First-principles data

* BaNbBiO6 (space group #149): PET-MAD-S 1.6+D3(BJ) (machine-learned potential) bulk modulus 85 GPa
* AgPSe (space group #62): PET-OMAD-S (machine-learned potential) shear modulus (Hill average) 16.66 GPa, Young's modulus (Hill average) 45.58 GPa, Poisson's ratio (Hill average) 0.368, longitudinal speed of sound in a polycrystal 3.820 km/s, transverse speed of sound in a polycrystal 1.744 km/s, elastic Debye temperature 208.8 K
* RuPdAlGa (space group #47): r²SCAN formation energy -0.71 eV per atom
* MgBeSn2As4 (space group I-4): TM (remark: doubtful) mean electron effective mass 0.09 electron masses